First-principles data

ZrScY$_2$O (P4/mmm) / DFT (r2SCAN) / main component V$_{zz}$ of the EFG tensor at Zr -7.21 ×10²¹ V/m² / EFG asymmetry (Zr) 0.00 / magnitude of C$_Q$(Zr) 30.7 MHz / highest ν$_{NQR}$(Zr) 9.21 MHz / main component V$_{zz}$ of the EFG tensor at O -0.88 ×10²¹ V/m² / EFG asymmetry (O) 0.00
RuBi$_2$PbO$_8$ (P2/m) / hybrid DFT (HSE06) / computed electronic band gap 0.00 eV